Computed values

According to r2SCAN+rVV10, I-adsorbed Si(100) (θ = 6.8 I/nm², clean starting surface: p(2×2), buckled dimers) (1.18 nm² supercell) has a total number of ruptured back bonds in the cell of 0. According to r2SCAN+rVV10, hexagonal La2O3(0001), initially bare, with 1.7 O per nm² each replaced by 2 Br (1.20 nm² supercell) has a total number of ruptured back bonds in the cell of 0. According to r2SCAN+rVV10, hydroxylated monoclinic ZrO2(001), with 7.5 bridging OH per nm², after replacing 5.6 OH per nm² by Cl (1.07 nm² supercell) has a total number of ruptured back bonds in the cell of 0. According to r2SCAN+rVV10, TiO2-terminated tetragonal SrTiO3(001), initially bare, with 0.8 O per nm² each replaced by 2 Cl (1.21 nm² supercell) has a total number of ruptured back bonds in the cell of 0. According to r2SCAN+rVV10, β-Si3N4(0001) with 6.0 NH2 and 6.0 NH per nm², after adsorbing 5.3 HF per nm² (1.50 nm² cell) has a total number of ruptured back bonds in the cell of 0. According to r2SCAN+rVV10, Cl/4H-SiC(11-20) at 14.9 Cl per nm², starting from the bare surface (1.07 nm² supercell) (remark: a rebuilt layer, which a real surface needn't reach) has a total number of ruptured back bonds in the cell of 12.